Simulation summary

[rev-vdW-DF2] 2H-MoS2 (monolayer, free-standing), defect: CN_S (remark: such values missed their lab check): (+/0) level relative to the valence band maximum = 0.62 eV, (+/0) level's depth below the conduction band minimum = 1.11 eV, ε(+1/0) vs. vacuum = -5.54 eV, (0/-) level relative to the valence band maximum = 1.61 eV, (0/-) level's depth below the conduction band minimum = 0.12 eV, ε(0/-1) vs. vacuum = -4.55 eV